Calculated properties

RPBE + transition-state theory with r2SCAN vibrations predicts that the point defect Lu_i in orthorhombic lutetium silicide LuSi in Cmcm, No. 63 (remark: the same calculation in r2SCAN missed its lab check on diffusion in compounds; its lowest form is Lu on Si's site plus Si interstitial) has a log10 of the defect's own diffusion coefficient in cm²/s at 300 °C (along a) of -13.9.